Calculated properties

crystal	symmetry	method	enthalpy of formation [eV per atom]
MgO₆Pt₂Zn	R3	MACE-MPA-0 (machine-learned potential)	-1.2
PPtSc	F4̄3m	WC	-1.1